DFT results

formula  case  functional  remark  S–H separation at charge state 0 [angstrom]  harmonic S-H bond-stretching frequency, q = 0 [1/cm]  S-H stretching-mode wavenumber including anharmonicity, charge state 0 [1/cm]  harmonic S-D stretch wavenumber at charge state 0 [1/cm]  anharmonic ν(S-D), q = 0 [1/cm]
model 3 of the SiO2/Si(001) interface  Si dangling bond (backed by three Si, a centre of the Pb family) with added SH near the interface, depth in Si = 0.9 Å, relative to interface 1  r²SCAN  one site in one model; this method missed its lab check  1.346  2652  2556  1904  1854